Crystal & Symmetry & System & measured & Functional & Remark & net magnetic moment μ [μ_B/atom] \\
\hline
CdMn$_{4}$Se$_{4}$Te & Cm, No. 8 & - & - & HSE06 & not the ground state & 2.0 \\
L12 TiCo$_{3}$ & - & (001)-plane biaxial strain: -1.5% & - & WC & - & 0.7 \\
ordered VS$_{1.5}$Se$_{0.5}$ & Pm, No. 6 & at the lattice parameters of Mo$_{2}$S$_{3}$Se & - & r2SCAN+D3(BJ) & - & 0.3 \\
Ta$_{2}$MnFeRu$_{4}$ & I4/mmm, No. 139 & - & - & PBEsol & - & 1.0 \\
Fe$_{4}$Ag$_{5}$ & I4/mmm, No. 139 & at the lattice parameters of Fe$_{4}$Pt$_{5}$ & - & LDA & - & 1.1 \\
Rh$_{3}$Co & Pm$\bar{3}$m, No. 221 & - & - & LDA & - & 0.6 \\
bismuth iron oxide & R$\bar{3}$c, No. 167 & - & BiFeO3 (perovskite): saturation moment per atom 0.01 μB (in a saturating field, 5 K, weak ferromagnetism of canted antiferromagnet, epitaxial film, SQUID magnetometry) & PBEsol & - & 0.6 \\
V$_{2}$TiO$_{5}$ & Cmcm, No. 63 & - & - & r²SCAN & - & 0.5 \\
CrAlSe$_{3}$ & Cmc2$_{1}$, No. 36 & - & - & PBEsol+SOC & - & 0.6 \\
Zr$_{2}$CrZn$_{3}$ & R$\bar{3}$m, No. 166 & - & - & OFR2 & - & 0.0 \\
Mn$_{3}$PdC & Pm$\bar{3}$m, No. 221 & - & - & HSE06 & not the ground state & 2.5 \\
V$_{4}$Fe$_{3}$W & Im$\bar{3}$m, No. 229 & - & - & r²SCAN & doubtful & 0.3 \\